First-principles data

Ba3Pd6Pb5 (Immm) by PBEsol → theoretical density 10.18 g/cm^3, energy relative to the most stable decomposition products 23 meV per atom, N(E_F) 0.60 per eV per atom
CuHgInTe3 (C2221) by r2SCAN → theoretical density 6.60 g/cm^3, energy relative to the most stable decomposition products 2 meV per atom, E_coh per atom 2.57 eV/atom
BiTe (bismuth monotelluride) (Fm-3m) by r²SCAN+rVV10 → theoretical density 8.40 g/cm^3, energy relative to the most stable decomposition products 159 meV per atom, E_coh per atom 2.60 eV/atom, N(E_F) 0.70 per eV per atom [lab value: BiTe (tsumoite, P-3m1): density = 8.16 g/cm³ (measured specific gravity)]
CuSn2Sb3 (R3m) by r²SCAN+rVV10 → theoretical density 7.17 g/cm^3, energy relative to the most stable decomposition products 103 meV per atom, E_coh per atom 3.15 eV/atom, N(E_F) 0.44 per eV per atom
Mn2InMo3Se8 (R-3m) by r2SCAN → theoretical density 5.74 g/cm^3, energy relative to the most stable decomposition products 157 meV per atom, E_coh per atom 3.89 eV/atom
γ-indium sesquiselenide by r2SCAN → theoretical density 5.18 g/cm^3, energy relative to the most stable decomposition products -24 meV per atom, E_coh per atom 3.17 eV/atom [lab value: In2Se3 (orthorhombic): density = 5.67 g/cm³; In2Se3 (phase not stated): cohesive energy = 3.05 eV per atom (heats of formation)]
ordered FeGe0.5Si0.5 (P4/mmm) by r²SCAN+rVV10 → theoretical density 8.14 g/cm^3, energy relative to the most stable decomposition products 203 meV per atom, E_coh per atom 4.67 eV/atom, N(E_F) 0.10 per eV per atom
CuZn2AlS4 (I-42m) by r2SCAN → theoretical density 3.83 g/cm^3, energy relative to the most stable decomposition products 1 meV per atom, E_coh per atom 3.75 eV/atom
CdIn7 (Fm-3m) by r2SCAN → theoretical density 7.38 g/cm^3, E_coh per atom 2.22 eV/atom, N(E_F) 0.41 per eV per atom
marcasite-type osmium ditelluride by r2SCAN → theoretical density 10.61 g/cm^3, energy relative to the most stable decomposition products -146 meV per atom, E_coh per atom 4.37 eV/atom
SnV2O6 (P-31m) by r2SCAN → theoretical density 5.62 g/cm^3, energy relative to the most stable decomposition products 52 meV per atom, E_coh per atom 5.62 eV/atom
YScSe3 (Cmcm) by r2SCAN → theoretical density 5.20 g/cm^3, energy relative to the most stable decomposition products 23 meV per atom, E_coh per atom 5.21 eV/atom
Mg4Nb2O9 (P-3c1) by r²SCAN+rVV10 → theoretical density 4.43 g/cm^3, energy relative to the most stable decomposition products -14 meV per atom, E_coh per atom 6.14 eV/atom
orthorhombic iridium monosilicide by PBEsol → theoretical density 13.07 g/cm^3, energy relative to the most stable decomposition products -36 meV per atom, N(E_F) 0.37 per eV per atom [lab value: density = 13.1 g/cm³]
Ba2PdZn (R3m) by r²SCAN+rVV10 → theoretical density 5.00 g/cm^3, E_coh per atom 3.07 eV/atom
Zr3Pd4Ge4 (Immm) by r2SCAN → theoretical density 8.77 g/cm^3, energy relative to the most stable decomposition products 51 meV per atom, E_coh per atom 5.26 eV/atom, N(E_F) 0.22 per eV per atom
zincochromite (zinc chromite) by r2SCAN → theoretical density 5.39 g/cm^3, energy relative to the most stable decomposition products -58 meV per atom, E_coh per atom 5.11 eV/atom [lab value: density = 5290 kg/m³, or 5.29 g/cm³]
BaMg9Cd2 (I41/amd) by r2SCAN → theoretical density 3.22 g/cm^3, energy relative to the most stable decomposition products -20 meV per atom, E_coh per atom 1.77 eV/atom, N(E_F) 0.32 per eV per atom
Y4Bi3Te (I4/mmm) by PBEsol → theoretical density 7.73 g/cm^3, energy relative to the most stable decomposition products -2 meV per atom, N(E_F) 0.27 per eV per atom
YScAl (Cmcm) by r2SCAN → theoretical density 3.70 g/cm^3, energy relative to the most stable decomposition products 38 meV per atom, N(E_F) 0.82 per eV per atom
Sc5NiPb3 (P63/mcm) by r2SCAN → theoretical density 7.47 g/cm^3, energy relative to the most stable decomposition products 9 meV per atom, E_coh per atom 4.26 eV/atom, N(E_F) 0.70 per eV per atom
Li3VSe4 (P-43m) by r²SCAN+rVV10 → theoretical density 2.86 g/cm^3, energy relative to the most stable decomposition products 59 meV per atom, E_coh per atom 3.64 eV/atom
CrRuP (Pnma) by r2SCAN → theoretical density 7.63 g/cm^3, energy relative to the most stable decomposition products -143 meV per atom, E_coh per atom 5.02 eV/atom
Hf4BN2 (C2/m) by r2SCAN → theoretical density 12.70 g/cm^3, energy relative to the most stable decomposition products 61 meV per atom, E_coh per atom 7.22 eV/atom, N(E_F) 0.30 per eV per atom